Within MACE-MPA-0 (machine-learned potential), TiCoSi (P6̄2m, No. 189) (-1% [11̄00] uniaxial strain) is found to have an energy relative to the unstrained cell of 0.647 meV/atom and a uniaxial stress, positive in tension of -1.622 GPa.